1T-platinum diselenide
functional: GGA-PBE
N(E) within ~0.2 eV of E$_{F}$: 0.244 states/eV per atom

Ga$_{4}$Al$_{3}$As$_{7}$ in R3m, neutral antisite Ga on the As sublattice (Ga$_{\mathrm{As}}$) (site 6 of 7), 56-atom supercell, referenced to the pure elements
functional: SevenNet-l3i5 (machine-learned potential)
E$_{f}$: 2.3 eV